Compound, Space group, System, Functional, Remark, Result
MnCo, Pmmn, on the lattice of MnIr, PET-OMat-S (machine-learned potential), -, ω_max(Γ) of the simulation cell 257.6 1/cm
AgH (silver hydride), P63/mmc, -, HISS, without LO-TO splitting, highest Γ-point phonon frequency 1076 1/cm
ZrTiPbS2 (zirconium titanium lead sulfide), Cmcm, -, DFT (PBEsol), -, lowest optical phonon frequency at Γ (imaginary shown as negative) -106.9 1/cm
PbCd4Se5, I-4, -, HSE06 hybrid DFT, -, computed E_g (direct) 2.352 eV